{"compound": "a shorted capacitor of wurtzite AlN (0001) between Pt(111) electrodes", "system": "8 cation planes thick, fcc Pt strained to fit the film, single domain, with 1/3 F added for each outermost cation at its top interface, polarized toward the top interface", "method": "PBEsol on r2SCAN+rVV10 geometries", "remark": "not checked against measurements; an electrode reconstructed; an electrode reconstructed in the reference capacitor; includes any change in the interface's reconstruction", "energy change from the stoichiometric interface (relative to F2 at 0 K, uncorrected) [eV per F added]": -1.75}